Calculated properties

We ran r2SCAN+rVV10 on LiBi3 [P4/mmm] and found that its magnetization M is 0.0 μB per atom. When Li2PrGaS4 [I-42m] is calculated with r2SCAN meta-GGA (remark: 4f moments left out), the magnetization M is 0.0 μB per atom. When Bi3SbS6 [P21] is calculated with r2SCAN+rVV10, the magnetization M is 0.0 μB per atom. We ran r2SCAN+rVV10 on ZnAlAsSe [R3m] and found that its magnetization M is 0.0 μB per atom. When Na4Li2GeSbS2 [P1] is calculated with vdW-DF3-opt2, the magnetization M is 0.0 μB per atom. We ran r2SCAN meta-GGA on aluminum vanadate (AlVO4) [Cmm2] and found that its magnetization M is 0.0 μB per atom. We ran r2SCAN meta-GGA on chalcopyrite beryllium silicon nitride and found that its magnetization M is 0.0 μB per atom. We ran HSE06+D3 on PtSnSe4 [P2/c] and found that its magnetization M is 0.0 μB per atom. When CsTlCu2O2 [P-4] is calculated with r2SCAN+U, the magnetization M is 0.0 μB per atom. When Ta3SeS8 [P21/m] is calculated with vdW-DF-cx, the magnetization M is 0.0 μB per atom. When lithium zinc iodide (Li2ZnI4) [Fd-3m] is calculated with r2SCAN+rVV10, the magnetization M is 0.0 μB per atom. We ran r2SCAN+rVV10 on Zn2InPS2 [Pca21] and found that its magnetization M is 0.0 μB per atom. We ran SCAN on BaIr2Sn2 [P4/nmm] and found that its magnetization M is 0.0 μB per atom. We ran DFT (PBEsol) on Ti4SiC3 MAX phase and found that its magnetization M is 0.0 μB per atom. We ran r2SCAN+rVV10 on KGaBiSb3 [Pnma] and found that its magnetization M is 0.0 μB per atom. When Te5S [C2] is calculated with HSE06 hybrid DFT, the magnetization M is 0.0 μB per atom. When ZnSiBi2 [I-42d] is calculated with r2SCAN+rVV10, the magnetization M is 0.0 μB per atom. When InI3 [C2/m] is calculated with r2SCAN meta-GGA, the magnetization M is 0.0 μB per atom. We ran r2SCAN+U on FeSn2SbO8 [Immm] and found that its magnetization M is 0.0 μB per atom. When Li8NiPd3Si4 [P-43m] is calculated with r2SCAN meta-GGA, the magnetization M is 0.0 μB per atom. When Cu3TiTa3O11 [Cc] is calculated with r2SCAN meta-GGA, the magnetization M is 0.0 μB per atom. When calcium tetraboride (CaB4) [Pnma] is calculated with r2SCANh, the magnetization M is 0.0 μB per atom. We ran optB86b-vdW on HfBeSi [Pmmm] and found that its magnetization M is 0.0 μB per atom. When CsRbGeCl6 [F-43m] is calculated with r2SCAN+rVV10, the magnetization M is 0.0 μB per atom.